chalcopyrite LiInTe2 (I-42d): theory against experiment

Density
- calculated, HSE06: 4.72 g/cm³
- calculated, rev-vdW-DF2: 4.67 g/cm³
- calculated, PBE: 4.593 g/cm³
- calculated, r2SCAN: 4.69 g/cm³
- calculated, r²SCAN+rVV10: 4.79 g/cm³
- calculated, HSEsol: 4.83 g/cm³
- calculated, PBEsol: 4.826 g/cm³
- expt.: 4.87 g/cm³ (tetragonal)

Melting point
- calculated, r2SCAN: 980.4 K
- expt.: 935 K (tetragonal)

Static dielectric constant
- calculated, r²SCAN+D3(BJ): 9.027
- calculated, r²SCAN and r²SCAN+rVV10: 9.04
- calculated, r2SCAN: 9.08
- calculated, r²SCAN+rVV10: 9.1
- calculated, PBEsol: 10.03
- expt.: 7.9 (tetragonal)

Band gap
- calculated, PBEsol-1/2: 2.33 eV
- calculated, GW (G0W0 from r²SCAN): 2.74 eV
- calculated, mBJ: 2.17 eV
- calculated, PBE0: 2.93 eV
- calculated, GLLB-SC, on the r²SCAN+rVV10 structure: 2.61 eV
- calculated, r2SCAN: 1.91 eV
- calculated, PBE: 1.39 eV
- calculated, PBEsol: 1.46 eV
- calculated, revTPSS: 1.59 eV
- calculated, MN15-L: 1.88 eV
- calculated, HSE06, on the r²SCAN+rVV10 structure: 2.28 eV
- calculated, LDA: 1.48 eV
- calculated, HSE06: 2.29 eV
- calculated, PBE0@PBE: 2.88 eV
- expt.: 1.5 eV (tetragonal, direct)

Lattice constant c
- calculated, PBE0: 12.64 Å
- calculated, LDA: 12.44 Å
- calculated, PBE: 12.8 Å
- calculated, HSEsol: 12.52 Å
- calculated, rev-vdW-DF2: 12.72 Å
- calculated, optB88-vdW: 12.79 Å
- calculated, r2SCAN: 12.67 Å
- calculated, SCAN: 12.66 Å
- calculated, PBEsol: 12.59 Å
- calculated, HSE06+D3: 12.46 Å
- calculated, rVV10: 12.89 Å
- calculated, r²SCAN+D3: 12.6 Å
- calculated, AM05: 12.64 Å
- calculated, HSE06: 12.65 Å
- expt.: 12.46 Å (chalcopyrite)
- expt.: 12.498 Å (chalcopyrite)
- expt.: 12.486 Å (tetragonal)

Lattice constant a
- calculated, PBE0: 6.473 Å
- calculated, r²SCAN+D3: 6.431 Å
- calculated, PBEsol: 6.419 Å
- calculated, r²SCAN+rVV10: 6.441 Å
- calculated, optB86b-vdW: 6.484 Å
- calculated, LDA: 6.323 Å
- calculated, r2SCAN: 6.492 Å
- calculated, revPBE+D3: 6.317 Å
- calculated, B3LYP: 6.574 Å
- calculated, vdW-DF-cx: 6.486 Å
- calculated, HSE06: 6.469 Å
- calculated, MS2: 6.473 Å
- calculated, PBE: 6.525 Å
- calculated, r²SCANh: 6.471 Å
- expt.: 6.398 Å (chalcopyrite)
- expt.: 6.419 Å (tetragonal)
- expt.: 6.418 Å (chalcopyrite)